- reaction Ru(acac)* → Ru(CH3C(O)CHC(CH2)O)* + H* on Ru(0001), acac: acetylacetonate: rev-vdW-DF2 C-H distance in the transition state (breaking bond) 1.39 Å, magnitude of the transition state's imaginary frequency (rigid slab) 683 cm-1, net Bader charge on the adsorbate in the transition state -0.40 e, zero-point correction to the forward barrier -0.17 eV